Calculated properties

gallium nitride (0001)/iridium oxide interface by DFT-r2SCAN => interface energy -1.44 J/m²
β-Ga2O3(100)/MoNi3 interface by DFT-r2SCAN => interface energy 2.22 J/m²
diamond(111)/ScIr interface by DFT-r2SCAN => interface energy 2.36 J/m²
H-terminated diamond(111)/erbium arsenide interface by DFT-r2SCAN => interface energy 1.10 J/m²
6H-SiC(0001)/Ti3Ga interface by DFT-r2SCAN => interface energy 0.43 J/m²
gallium phosphide (100)/TaV2 interface by DFT-r2SCAN => interface energy -0.06 J/m²
ZrW2 on 4H-SiC(0001) by DFT-r2SCAN => interface energy 0.60 J/m²
germanium(100)/tin triphosphide interface by DFT-r2SCAN => interface energy 0.61 J/m²